Calculated properties

Cs2GeSiTe4 [Fddd] | r²SCAN+rVV10 | Te 5s orbital occupancy per atom: 1.8 | centroid of the occupied Te 5s PDOS (E$_{VBM}$ = 0): -10.89 eV | Te 5p orbital occupancy per atom: 4.5 | centroid of the occupied Te 5p PDOS (E$_{VBM}$ = 0): -2.37 eV
Ba2Rh3 [Cmce] | r²SCAN | volume per atom: 24.4 A^3/atom
TlPbTeI [R3m] | r²SCAN+rVV10 | volume per atom: 38.0 A^3/atom
Li2SiTe3 [Cmc21] | r²SCAN+rVV10 | enthalpy of formation: -0.61 eV/atom
Pt$_{2}$MnGa [P4/mmm] | r²SCAN | Pt 5d orbital occupancy per atom: 9.0 | platinum 5d band centre (filled states only, Fermi level at zero): -4.01 eV | Mn 3d orbital occupancy per atom: 5.5 | manganese 3d band centre (filled states only, Fermi level at zero): -3.30 eV | Ga 4s orbital occupancy per atom: 1.3 | gallium 4s band centre (filled states only, Fermi level at zero): -7.50 eV
monoclinic cobalt monogermanide | r²SCAN | modulus of rigidity (G): 95.7 GPa | E: 241 GPa | Poisson's ratio: 0.26 | mass per unit volume: 8.42 g/cc | bulk modulus −V(∂P/∂V): 164 GPa | A^U: 0.36 [measured: density 8.24 g/cm³ (Ni3Sn4 type, pycnometric)]
CaCu$_{6}$Ge$_{2}$ [P4/mmm] | r²SCAN | reflectance at 450 nm: 56 % | reflectance at 550 nm: 58 % | reflectance at 633 nm: 61 % | reflectance at 650 nm: 61 %
Y$_{4}$GaTeSe$_{2}$ [P2/m] | r²SCAN+rVV10 | Y 4d contribution to N(E$_{F}$) in states per eV per Y atom: 0.62 | Ga 4s contribution to N(E$_{F}$) in states per eV per Ga atom: 0.004 | Ga 4p contribution to N(E$_{F}$) in states per eV per Ga atom: 0.49 | Te 5s contribution to N(E$_{F}$) in states per eV per Te atom: 0.003 | Te 5p contribution to N(E$_{F}$) in states per eV per Te atom: 0.075 | Se 4p contribution to N(E$_{F}$) in states per eV per Se atom: 0.068
EuFe2Si2 [I4/mmm] | r²SCAN | C$_{11}$: 151 GPa | C$_{12}$: 60.1 GPa | C$_{13}$: 58.0 GPa | C$_{33}$: 162 GPa | C$_{44}$: 82.2 GPa | C$_{66}$: 72.8 GPa
V$_{4}$CrAl$_{3}$ [Pmmm] | r²SCAN | N(E$_{F}$): 0.63 per eV per atom
uranium oxytribromide (UOBr$_{3}$) [C2/m] | r²SCAN+rVV10 | enthalpy of formation: -2.03 eV/atom [measured: UOBr3 (phase not stated): formation enthalpy -1.98 eV/atom (298.15 K, solution experiments)]
ZrCo$_{2}$SiB [I4mm] | r²SCAN | volume per atom: 11.7 A^3/atom
Rb$_{2}$KAlP$_{2}$ [Ibam] | r²SCAN+rVV10 | modulus of rigidity (G): 13.6 GPa | E: 33.8 GPa | Poisson's ratio: 0.24 | mass per unit volume: 2.78 g/cc | bulk modulus −V(∂P/∂V): 21.2 GPa | A^U: 0.50
Sr$_{5}$CaBi$_{4}$ [C2/m] | r²SCAN+rVV10 | C$_{11}$: 35.0 GPa | C$_{12}$: 26.8 GPa | C$_{13}$: 7.8 GPa | C$_{22}$: 54.3 GPa | C$_{23}$: 18.2 GPa | C$_{33}$: 70.9 GPa
CeYGeCl$_{2}$ [P3m1] | r²SCAN+rVV10 | Ge 4s orbital occupancy per atom: 1.3 | centroid of the occupied Ge 4s PDOS (E$_{VBM}$ = 0): -7.70 eV | Ge 4p orbital occupancy per atom: 3.2 | centroid of the occupied Ge 4p PDOS (E$_{VBM}$ = 0): -1.32 eV | Cl 3p orbital occupancy per atom: 5.4 | centroid of the occupied Cl 3p PDOS (E$_{VBM}$ = 0): -5.26 eV
CsOsHBr$_{6}$ [P$\bar{1}$] | r²SCAN+rVV10 | volume per atom: 28.6 A^3/atom
HfZr$_{2}$IrAu$_{2}$Al$_{3}$ [Amm2] | r²SCAN | mean imaginary part of the interband dielectric function from 800 to 2500 nm: 31
CoRhSe$_{4}$ [P2/m] | r²SCAN+rVV10 | C$_{44}$: 29.4 GPa | C$_{55}$: 17.0 GPa | C$_{66}$: 20.5 GPa | C$_{15}$: -0.7 GPa | C$_{25}$: -7.4 GPa | C$_{35}$: 5.1 GPa
C6H20N2S6 [P2/c] | HSE06 | calculated band-gap energy: 2.86 eV
RuHCl5 [C2/c] | r²SCAN+rVV10 | spacing between the uppermost valence band and the next one of like spin: 0.00 eV
Y$_{7}$Rh$_{6}$Sn$_{23}$ [P$\bar{3}$m1] | r²SCAN | Bader partial charge averaged over Y sites: 1.60 e | Bader partial charge averaged over Rh sites: -1.13 e | Bader partial charge averaged over Sn sites: -0.19 e
Lu$_{3}$Ni$_{6}$Si$_{2}$ [Im$\bar{3}$m] | r²SCAN | distance between the nearest nickel and silicon atoms: 2.36 Å | distance between the nearest lutetium and nickel atoms: 2.76 Å
SrPt$_{2}$Bi$_{2}$ [P2$_{1}$/m] | HSE06 | calculated band-gap energy: 0.00 eV [measured: SrPt2Bi2 (CaBe2Ge2 type, P4/nmm): band gap 0 eV (a metal, no gap)]
ZrMo [Imma] | r²SCAN | imaginary dielectric function ε$_{2}$ (interband only) at 3 eV: 22 | imaginary dielectric function ε$_{2}$ (interband only) at 5 eV: 12